Q: What does r²SCAN give for Sr2Ca3 intermetallic (space group Ibam)?
A: The formation energy is 0.1 eV/atom.

Q: What does r²SCAN+U give for CuFe5(PO4)6 (space group R3)?
A: The formation energy is -2.1 eV/atom.

Task: estimate the r²SCAN+U result for Ba8Mn8O23 (space group Amm2).
Answer: formation energy -2.6 eV/atom

Q: What does r²SCAN give for the thallium silver fluoride TlAgF4 (space group Cmmm)?
A: The formation energy is -1.7 eV/atom.

Task: estimate the r²SCAN result for the protactinium zirconium sulfide PaZr4S8 (space group R-3m).
Answer: formation energy -1.9 eV/atom

Task: estimate the r²SCAN+rVV10 result for the thallium mercury iodide TlHgI (space group P4/nmm).
Answer: formation energy -0.4 eV/atom

Q: What does r²SCAN give for BaAg10In2 intermetallic (space group Fmmm)?
A: The formation energy is -0.1 eV/atom.

Q: What does r²SCAN give for Ca2Pd2Ga3 intermetallic (space group C2/m)?
A: The formation energy is -0.7 eV/atom.

Q: What does r²SCAN give for the zirconium cobalt aluminum silicide Zr3CoAl3Si2 (space group P-62m)?
A: The formation energy is -0.7 eV/atom.

Task: estimate the r²SCAN+rVV10 result for the cesium rubidium cadmium chloride Cs3RbCd2Cl8 (space group P-3m1).
Answer: formation energy -1.9 eV/atom

Q: What does r²SCAN give for MnBe12 intermetallic (space group I4/mmm)?
A: The formation energy is -0.1 eV/atom.

Q: What does r²SCAN give for ThSiH (space group Cmcm)?
A: The formation energy is -0.7 eV/atom.

Task: estimate the r²SCAN+rVV10 result for the radium protactinium phosphide Ra2PaP3 (space group C2/m).
Answer: formation energy -1.2 eV/atom

Q: What does r²SCAN+rVV10 give for C4H18Ca2Cl4O8 (space group P2_1/c)?
A: The formation energy is -1.1 eV/atom.

Q: What does r²SCAN give for V2Mo5 intermetallic (space group C2/m)?
A: The formation energy is -0.1 eV/atom.

Task: estimate the r²SCAN result for Au4Zn3In intermetallic (space group Pmma).
Answer: formation energy -0.2 eV/atom

Q: What does r²SCAN give for CeTm4N5 (space group I4/m)?
A: The formation energy is -2.0 eV/atom.

Task: estimate the r²SCAN result for ZnGa6Al intermetallic (space group C2/m).
Answer: formation energy 0.1 eV/atom

Q: What does r²SCAN+U give for Tl2CuCl3F (space group Immm)?
A: The formation energy is -1.2 eV/atom.

Q: What does r²SCAN give for SrCaSn (space group P63/mmc)?
A: The formation energy is -0.7 eV/atom.

Task: estimate the r²SCAN result for La3CO2 (space group Immm).
Answer: formation energy -2.2 eV/atom

Q: What does r²SCAN give for the lanthanum nickel carbide La4Ni3C5 (space group C2/m)?
A: The formation energy is -0.3 eV/atom.

Task: estimate the r²SCAN result for the zirconium palladium germanide Zr3Pd4Ge4 (space group Immm).
Answer: formation energy -0.8 eV/atom

Q: What does r²SCAN give for the silver chromium hafnium sulfide AgCrHfS4 (space group Cm)?
A: The formation energy is -1.2 eV/atom.